Simulation summary

TiSe2 (titanium diselenide) [R-3c], element: Mg by r2SCAN+rVV10 → average binding energy Eb of Mg inserted into the lattice voids 2.08 eV, average Mg intercalation voltage 1.04 V, relative volume change on filling with magnesium 1.0 %, number of Mg atoms inserted per formula unit 0.070, energy above competing phases after full Mg insertion 17 meV atom⁻¹